Computed values

DFT-r2SCAN predicts that CaLa2S4 (I-42d) has a magnetic moment of 0.00 μB per atom.